Calculated properties

PET-OMat-S (machine-learned potential) predicts that Pb2SbNbTe6 (P-3m1, No. 164) has a formation energy per atom of -0.02 eV per atom. MACE-MPA-0 (machine-learned potential) predicts that NbRhBa3O7 (I4mm, No. 107) (+2.4% biaxial strain in the (100) plane, other dimensions held) has a strain energy Es of 12.90 meV atom⁻¹ and a direction-averaged in-plane stress σip (positive for tension) of 5.098 GPa. PET-OMat-S (machine-learned potential) predicts that Al7N2P3As2 (Imm2) has a lowest ω_opt(Γ) (< 0 if imaginary) of 69.78 cm^-1. HSE06@PBE gives Al4Ga3PAs6 (Cm, No. 8) (+2% biaxial strain in the (100) plane, other dimensions held) a theoretical minimum direct band gap of 1.504 eV. PBE0 predicts that W2SeTe3 (P3m1) (-2.4% uniaxial strain along [11-20]) has a theoretical minimum direct band gap of 2.144 eV. DFT (PBEsol) predicts that AlCu2ScO4 (P-3m1, No. 164) has a conduction-band effective mass of 0.60 mₑ. DFT (PBE) gives zinc silicon nitride (P-6m2, No. 187) a B0 of 179 GPa. DFT (PBE) gives AlIn5As6 (Cm, No. 8) (+3% uniaxial strain along [100]) a volume of 28.9 Å³ per atom. PBE+U gives Tl2Fe2O3 (P21/c) a formation energy per atom of -1.07 eV per atom. SCAN gives AlGa2In3P6 (Cm, No. 8) a hole conductivity effective mass (directional harmonic mean) of 0.222 mₑ. PBE+U gives MnInZn3O6 (Cm, No. 8) a formation energy per atom of -1.87 eV per atom. rev-vdW-DF2 predicts that Ge4SSeTe2 (Pm, No. 6) has a conduction-band effective mass of 0.25 mₑ. TPSS gives ZrTa4W3C8 (R3m) (-2.4% biaxial strain in the (0001) plane) (remark: doubtful) a strain energy Es of 21.25 meV atom⁻¹. r2SCAN+D3(BJ) gives SnO2 (P6222) (remark: doubtful) a hole conductivity effective mass (directional harmonic mean) of 6.497 mₑ. Stillinger-Weber (force field) gives Zn5CdS6 (P3m1, No. 156) (at 0.5 GPa) a volume of 20.4 Å³ per atom. GLLB-SC gives MgHfAs2 (I-42d) a theoretical energy gap of 2.26 eV. DFT (PBEsol) predicts that zinc-blende SiGe (-2% uniaxial strain along [111]) (remark: doubtful: the gap is so narrow that the bands may be inverted) has a conduction-band effective mass of 0.27 mₑ. MS2 predicts that BiRbCs2H6 (Fm-3m, No. 225) has a theoretical minimum direct band gap of 2.439 eV. DFT (PBEsol) gives Al2CuAgNi2 (Amm2, No. 38) (on the lattice of Ni2AgCuIn2) an average nearest-neighbour interatomic distance of 2.515 angstrom and an average distance from the Al site to its first coordination shell of 2.656 angstrom. DFT (PBE) predicts that an isolated sheet of TiHf3S8 (+1% biaxial strain in its plane) has a CBM depth below vacuum of 5.57 eV. DFT (r2SCAN) predicts that AlIn4PAs4 (Cm, No. 8) (-2% biaxial strain in the (010) plane) has a largest As–ligand distance in the first coordination shell of 2.617 angstrom and a lattice strain perpendicular to the (010) planes of 1.427 %. LDA (VWN) predicts that Ga3Pd2La (P6/mmm, No. 191) has a N(E) within ~0.2 eV of EF of 0.414 states/eV per atom. r2SCAN+rVV10 gives Sr5Cl2Br8 (P4/n, No. 85) a volume of 30.3 Å³ per atom. DFT (PBE) gives In2Ni3Sb2 (Cm, No. 8) a shortest center-to-vertex distance in the Ni coordination polyhedron of 2.515 angstrom and a largest Ni–ligand distance in the first coordination shell of 2.949 angstrom.